When ZnCdMgO₃(112̄0) (P3m1) (10.0 Å film) is calculated with DFT (PBEsol), the mean distance to the nearest neighbour is 1.966 Å, the distance between the film's outermost nuclei is 8.960 Å and the shortest distance between two atoms is 1.841 Å.